{"compound": "niobium phosphide", "space_group": "P-6m2, hexagonal", "system": "-0.75% isotropic strain within the (0001) plane", "method": "PBE", "N(E) within ~0.2 eV of EF [states/eV per atom]": 0.246, "average band velocity magnitude at EF [10⁵ m/s]": 3.016, "energy relative to the unstrained structure [meV atom⁻¹]": 1.579, "mean biaxial stress (tension positive) [GPa]": -2.029}